DFT-r2SCAN gives SnGe2SeTe2 (P3m1) (remark: doubtful) a hole eff. mass (directional harmonic avg.) of 0.118 m_e.
PBE+D3(BJ) predicts that AlB3P2As2 (R3m, #160) has a hole eff. mass (directional harmonic avg.) of 0.350 m_e.
PBE+D3 gives Ga6As2SbP3 (Cm, #8) a hole eff. mass (directional harmonic avg.) of 0.172 m_e.
DFT-PBE gives HfTiS4 (Pc, #7) a hole eff. mass (directional harmonic avg.) of 0.395 m_e, a shear modulus (VRH average) of 39.40 GPa, a VRH Young's modulus of 100.5 GPa, a VRH Poisson's ratio of 0.275 and an aggregate compressional wave velocity V_P of 4.996 km s⁻¹.
PBE+D3(BJ) gives an atomically thin sheet of FeOCl-type zirconium nitride bromide (3 layers) a hole eff. mass (directional harmonic avg.) of 0.493 m_e.
DFT-PBE gives Cs2PtCl3I3 (R3m, #160) a hole eff. mass (directional harmonic avg.) of 1.267 m_e.
PBE+D2 gives GeSb2Se2Te2 (R3m, #160) (remark: doubtful: the gap is so narrow that the bands may be inverted) a hole eff. mass (directional harmonic avg.) of 0.738 m_e.
rev-vdW-DF2 predicts that an atomically thin sheet of Ge4S2SeTe (Pm, #6) (1 layer) has a hole eff. mass (directional harmonic avg.) of 0.379 m_e.